DFT results

triclinic SnSiGeO6 (P1, triclinic), -1.5% biaxial strain in the (001) plane
functional: r2SCAN
volume: 14 Å³ per atom

orthorhombic Pd2InAl3 (Fmm2, orthorhombic), +1% biaxial strain in the (100) plane
functional: MACE-MPA-0 (machine-learned potential)
energy relative to the unstrained cell: 2.102 meV/atom
mean in-plane stress, positive in tension: 1.930 GPa

tetragonal Ba3HfSnO7 (I4mm, tetragonal)
functional: MACE-MPA-0 (machine-learned potential)
lowest optical phonon at the zone centre (negative if imaginary): 63.07 cm⁻¹

MgCd5S3Se3 (P3m1)
functional: r2SCAN
density: 4.763 g/cm³
mean distance to the nearest neighbour: 2.563 Å
lattice constant a: 4.227 Å
lattice constant c: 20.72 Å
mean distance from the Cd site to its 4 nearest neighbours: 2.602 Å